DFT results

Within r2SCAN+rVV10, the reaction C4H9S* → C4H9* + S* at a full inhibitor layer of butanethiol (bound by BuSH → C4H9S* + ½ H2; 6.1 per nm²) on clean (110) surface of tungsten (1.48 nm² periodic slab model) is found to have a Bader charge of the reacting W atom at the transition state of 0.39 e, a Bader charge of the reacting C atom at the transition state of -0.17 e and a Bader charge of the reacting S atom at the transition state of -0.83 e.